According to DFT-PBEsol, cubic Au2LiSi in Fm-3m, No. 225 has an electron-phonon resistivity at 300 K of 19 μΩ-cm.

At the DFT-r2SCAN level, SrMgPdSi2 in I-4m2 shows an electron-phonon resistivity at 300 K of 16 μΩ-cm.

At the DFT-PBEsol level, tetragonal Al2ZnMgSr in I-4m2, No. 119 shows an electron-phonon resistivity at 300 K of 15 μΩ-cm.

At the DFT-PBEsol level, monoclinic W3Ta2Zr in P2/m, No. 10 shows an electron-phonon resistivity at 300 K of 17 μΩ-cm.

At the DFT-PBEsol level, orthorhombic AgCuCa in Imma, No. 74 shows an electron-phonon resistivity at 300 K of 18 μΩ-cm.

At the DFT-r2SCAN level, hexagonal MoHfP in P-62m, No. 189 shows an electron-phonon resistivity at 300 K of 45 μΩ-cm.

According to DFT-PBEsol, LiAgCu in P3m1 (on the lattice of PdAgCu) has an electron-phonon resistivity at 300 K of 7 μΩ-cm.

At the DFT-PBEsol level, orthorhombic ordered W0.25Mo0.75 in Cmmm, No. 65 shows an electron-phonon resistivity at 300 K of 6 μΩ-cm.

According to DFT-r2SCAN, rhombohedral AlGa2Ca4 in R-3m, No. 166 has an electron-phonon resistivity at 300 K of 42 μΩ-cm.

According to DFT-r2SCAN, tetragonal ordered Ba0.5Sr0.5Au in P4/mmm, No. 123 has an electron-phonon resistivity at 300 K of 22 μΩ-cm.

As measured, Ta (Im-3m) has a resistivity of 13.5 μΩ cm (298 K). At the DFT-r2SCAN level, A15 tantalum metal shows an electron-phonon resistivity at 300 K of 83 μΩ-cm.

At the DFT-r2SCAN level, orthorhombic AuAlSr2 in Amm2, No. 38 shows an electron-phonon resistivity at 300 K of 35 μΩ-cm.